crystal  symmetry  case  method  Bader charge of the Sn atom in charge state +1 [e]  Bader charge of the Sn atom in charge state -1 [e]
stibnite Sb2S3  Pnma  Sn on Sb's site, on the 4c site with 5 S neighbours at a mean 2.70 Å  r2SCAN+rVV10  1.61  1.10